{"formula": "LaLuO3", "sg": "P2_1/m, no. 11", "case": "(100) surface, slab thickness = 11.9 Å", "xc": "r2SCAN meta-GGA", "average distance from each atom to its closest neighbor [Å]": 2.227, "film thickness (nucleus to nucleus) [Å]": 10.92, "shortest interatomic contact [Å]": 2.097}
{"formula": "CoFe", "sg": "Imma, no. 74", "case": "(001) surface, slab thickness = 11.9 Å", "xc": "DFT (PBEsol)", "average distance from each atom to its closest neighbor [Å]": 2.400, "film thickness (nucleus to nucleus) [Å]": 10.03, "shortest interatomic contact [Å]": 2.350}
{"formula": "SnCSi6", "sg": "R3m, no. 160", "case": "(11-20) surface, slab thickness = 11.3 Å", "xc": "DFT (PBE)", "average distance from each atom to its closest neighbor [Å]": 2.142, "film thickness (nucleus to nucleus) [Å]": 9.579, "shortest interatomic contact [Å]": 1.916}
{"formula": "Li2O", "sg": "Fm-3m", "case": "(111) surface, 7.9 Å film", "xc": "r2SCAN meta-GGA", "average distance from each atom to its closest neighbor [Å]": 1.968, "film thickness (nucleus to nucleus) [Å]": 6.518, "shortest interatomic contact [Å]": 1.964}
{"formula": "W3Mo2", "sg": "C2/m, no. 12", "case": "(001) surface, slab thickness = 10.0 Å", "xc": "r2SCAN meta-GGA", "average distance from each atom to its closest neighbor [Å]": 2.648, "film thickness (nucleus to nucleus) [Å]": 8.631, "shortest interatomic contact [Å]": 2.581}
{"formula": "WC-type NbN", "sg": "P-6m2, no. 187", "case": "(11-20) surface, slab thickness = 4.4 Å", "xc": "DFT (PBE)", "average distance from each atom to its closest neighbor [Å]": 2.117, "film thickness (nucleus to nucleus) [Å]": 2.778, "shortest interatomic contact [Å]": 2.072}
{"formula": "Cd2As3I", "sg": "C2/c, no. 15", "case": "(001) surface, slab thickness = 11.7 Å", "xc": "DFT (PBEsol)", "average distance from each atom to its closest neighbor [Å]": 2.602, "film thickness (nucleus to nucleus) [Å]": 10.89, "shortest interatomic contact [Å]": 2.397}
{"formula": "L10 NiFe", "case": "(110) surface, slab thickness = 5.2 Å", "xc": "DFT (PBEsol)", "average distance from each atom to its closest neighbor [Å]": 2.439, "film thickness (nucleus to nucleus) [Å]": 3.455, "shortest interatomic contact [Å]": 2.428}
{"formula": "scheelite-type ZrSiO4", "case": "(001) surface, slab thickness = 7.8 Å", "xc": "DFT (PBEsol)", "average distance from each atom to its closest neighbor [Å]": 1.741, "film thickness (nucleus to nucleus) [Å]": 6.924, "shortest interatomic contact [Å]": 1.668}
{"formula": "YRh2Si2", "sg": "I4/mmm, no. 139", "case": "(100) surface, slab thickness = 8.0 Å", "xc": "r2SCAN meta-GGA", "average distance from each atom to its closest neighbor [Å]": 2.485, "film thickness (nucleus to nucleus) [Å]": 6.219, "shortest interatomic contact [Å]": 2.339}
{"formula": "MgCd2Zn3O6", "case": "(10-10)-oriented slab, ~10 Å thick ({11-20} of the parent hexagonal lattice), outermost Cd replaced by Cu", "xc": "DFT (PBE)", "average distance from each atom to its closest neighbor [Å]": 1.957, "thickness d from the bottommost to the topmost atom [Å]": 8.071, "minimum distance d_min from a substitution site to any atom in the rest of the slab [Å]": 1.845}
{"formula": "HfZrO4", "sg": "Pmmn, no. 59", "case": "(010) surface, slab thickness = 5.4 Å", "xc": "DFT (PBE)", "average distance from each atom to its closest neighbor [Å]": 2.060, "film thickness (nucleus to nucleus) [Å]": 3.966, "shortest interatomic contact [Å]": 2.022}
{"formula": "CsGaSe3", "sg": "P2_1/c, no. 14", "case": "(010) surface, slab thickness = 19.2 Å", "xc": "DFT (PBEsol)", "average distance from each atom to its closest neighbor [Å]": 2.629, "film thickness (nucleus to nucleus) [Å]": 17.54, "shortest interatomic contact [Å]": 2.377}
{"formula": "rutile-type CrO2", "case": "(100) surface, slab thickness = 11.0 Å", "xc": "DFT (PBEsol)", "average distance from each atom to its closest neighbor [Å]": 1.838, "film thickness (nucleus to nucleus) [Å]": 10.63, "shortest interatomic contact [Å]": 1.757}
{"formula": "CoNiSi4", "sg": "C2/m", "case": "(001) surface, 12.9 Å film", "xc": "DFT (PBEsol)", "average distance from each atom to its closest neighbor [Å]": 2.281, "film thickness (nucleus to nucleus) [Å]": 11.86, "shortest interatomic contact [Å]": 2.241}
{"formula": "Ga4AlP4As", "sg": "R3m", "case": "(11-20) surface, 5.8 Å film", "xc": "DFT (PBEsol)", "average distance from each atom to its closest neighbor [Å]": 2.348, "film thickness (nucleus to nucleus) [Å]": 4.530, "shortest interatomic contact [Å]": 2.318}
{"formula": "CuO", "sg": "P4_2/mmc, no. 131", "case": "(101) surface, slab thickness = 12.6 Å", "xc": "r2SCAN meta-GGA", "average distance from each atom to its closest neighbor [Å]": 1.888, "film thickness (nucleus to nucleus) [Å]": 11.09, "shortest interatomic contact [Å]": 1.832}
{"formula": "TiTaAl4", "sg": "Amm2, no. 38", "case": "(010) surface, slab thickness = 3.9 Å", "xc": "DFT-LDA", "average distance from each atom to its closest neighbor [Å]": 2.707, "film thickness (nucleus to nucleus) [Å]": 2.094, "shortest interatomic contact [Å]": 2.608}
{"formula": "TaNbC2", "sg": "P-6m2", "case": "(11-20) surface, 6.1 Å film", "xc": "DFT (PBE)", "average distance from each atom to its closest neighbor [Å]": 2.111, "film thickness (nucleus to nucleus) [Å]": 4.452, "shortest interatomic contact [Å]": 2.036}
{"formula": "Hf2ZrTa3N6", "sg": "P-62m, no. 189", "case": "(10-10) surface, slab thickness = 13.7 Å", "xc": "DFT (PBE)", "average distance from each atom to its closest neighbor [Å]": 2.167, "film thickness (nucleus to nucleus) [Å]": 12.25, "shortest interatomic contact [Å]": 2.019}
{"formula": "SnGeSe2", "sg": "P2_1/m, no. 11", "case": "2D sheet, layer count 2", "xc": "rev-vdW-DF2", "average distance from each atom to its closest neighbor [Å]": 2.629, "thickness d from the bottommost to the topmost atom [Å]": 8.418, "mean interlayer distance [Å]": 5.760}
{"formula": "K5Ba2Sb3", "sg": "I4/mmm", "case": "(100) surface, 5.8 Å film", "xc": "DFT (PBEsol)", "average distance from each atom to its closest neighbor [Å]": 3.431, "film thickness (nucleus to nucleus) [Å]": 8.997, "shortest interatomic contact [Å]": 3.368}
{"formula": "TiVW2N2", "sg": "Imm2", "case": "(100) surface, 8.4 Å film", "xc": "DFT (PBE)", "average distance from each atom to its closest neighbor [Å]": 2.058, "film thickness (nucleus to nucleus) [Å]": 6.838, "shortest interatomic contact [Å]": 1.979}
{"formula": "PdNiSi2", "sg": "Pmmn, no. 59", "case": "(010) surface, slab thickness = 9.9 Å", "xc": "r2SCAN meta-GGA", "average distance from each atom to its closest neighbor [Å]": 2.349, "film thickness (nucleus to nucleus) [Å]": 8.238, "shortest interatomic contact [Å]": 2.278}